Simulation summary

r²SCAN+U shifted to the HSE06 gap gives Bi2NiTiO6 (P21/c) a photon energy at which the direct absorption coefficient reaches 1 μm⁻¹ of 3.55 eV, a theoretical onset energy in excess of the band gap Eg of 0.21 eV, a photon energy at which the direct absorption coefficient reaches 10 μm⁻¹ of 3.83 eV, a linear absorption coefficient (direct transitions, 589 nm) of 0.00 per μm and an ideal solar conversion efficiency of a 0.5 micron thick PV cell without phonon-assisted absorption of 1.1 %.
r²SCAN predicts that Ca2Au4Zn3In (No. 115) has an Au–Zn nearest-neighbor distance of 2.50 Å, an Au–In nearest-neighbor distance of 2.75 Å and a Ca–Au nearest-neighbor distance of 3.25 Å.
r²SCAN gives Ac2RhSi3 (No. 69) a formation energy of -0.89 eV per atom.
r²SCAN predicts that Ca5MnP4 (Cm) has a mean Mn spin moment together with the spin it induces in its surroundings of 4.82 μB.
r²SCAN gives YCoRu (No. 74) a volume dependence of the magnetic moment, ∂ln m/∂ln V of 1.28 and a K of 132 GPa.
r²SCAN+rVV10 shifted to the HSE06 gap predicts that C5H4ClNO3S (No. 14) has a static index of refraction (electronic only) of 1.80, an ε∞ of 3.22, a real refractive index (589 nm) of 1.83, a long-wavelength Δn of 0.366, a birefringence Δn at 589 nm of 0.406 and an Abbe value of 28.
r²SCAN predicts that Cs2NaIrF6 (R-3m) has a Bader volume averaged over Cs sites of 32.8 Å3, a Bader volume averaged over Na sites of 7.7 Å3, a Bader volume averaged over Ir sites of 13.6 Å3 and a Bader volume averaged over F sites of 14.6 Å3.
r²SCAN+rVV10 predicts that Sn3O2F2 (No. 62) has a Sn–F nearest-neighbor distance of 2.03 Å and a Sn–O nearest-neighbor distance of 2.15 Å.